Simulation summary

At the transition-state theory on optB88-vdW//r2SCAN+rVV10 level, the reaction F* + HfCp(NMe2)3 → NMe2* + Hf(C5H5)F(NMe2)2 (HfCp(NMe2)3 = (cyclopentadienyl)tris(dimethylamido)hafnium) on amorphous SiO2 with 4.1 F per nm² (1.45 nm² cell, gas at 10 Pa) (remark: not checked against measurements; one patch of a glass that a learned potential made; the slab has a lower form) shows a log10 of the rate coefficient for desorption of the gaseous product in s⁻¹ at 250 °C of 12.0.